{"compound": "NbSi₅C₃Ge₃", "space_group": "P3m1", "method": "WC", "theoretical bandgap [eV]": 0.0}
{"compound": "ordered Ba₀.₅Sr₀.₅Zr₀.₅Ti₀.₅O₃", "space_group": "P4/nmm", "method": "PBEsol", "remark": "doubtful", "directionally averaged hole effective mass (harmonic mean) [m_0]": 1.212}